Computed values

When La6P5F (C2/m) is calculated with r2SCAN+rVV10, the ħω_p is 3.30 eV, the Fermi-surface rms average of v_F is 6.13 ×10⁵ m/s, the ρ_0 × λ is 28.2 ×10⁻¹⁶ Ω m², the minimum plasma energy ħω_p is 3.06 eV, the maximum Drude plasma frequency is 3.44 eV and the electrical resistivity times electron mean free path (ρ·λ) for transport along the best axis is 26.1 ×10⁻¹⁶ Ω m². We ran r²SCAN on ScPdSn (#189) and found that its ħω_p is 2.92 eV, its Fermi-surface rms average of v_F is 4.77 ×10⁵ m/s, its ρ_0 × λ is 28.3 ×10⁻¹⁶ Ω m², its minimum plasma energy ħω_p is 1.27 eV, its maximum Drude plasma frequency is 4.73 eV and its electrical resistivity times electron mean free path (ρ·λ) for transport along the best axis is 11.3 ×10⁻¹⁶ Ω m². When LaNiPdAl5 (#44) is calculated with r²SCAN, the ħω_p is 4.87 eV, the Fermi-surface rms average of v_F is 7.32 ×10⁵ m/s, the ρ_0 × λ is 16.0 ×10⁻¹⁶ Ω m², the minimum plasma energy ħω_p is 4.36 eV, the maximum Drude plasma frequency is 5.24 eV and the electrical resistivity times electron mean free path (ρ·λ) for transport along the best axis is 13.5 ×10⁻¹⁶ Ω m². We ran r2SCAN+rVV10 on La6RhP2S3 (#12) and found that its ħω_p is 2.09 eV, its Fermi-surface rms average of v_F is 3.22 ×10⁵ m/s, its ρ_0 × λ is 40.1 ×10⁻¹⁶ Ω m², its minimum plasma energy ħω_p is 1.33 eV, its maximum Drude plasma frequency is 2.68 eV and its electrical resistivity times electron mean free path (ρ·λ) for transport along the best axis is 24.1 ×10⁻¹⁶ Ω m².